Calculated properties

DFT-HSE06 gives InSi2SbO8 (#119) a theoretical band gap of 2.89 eV.
r2SCAN+rVV10 predicts that GaInNAs (#160) has a theoretical band gap of 0.00 eV.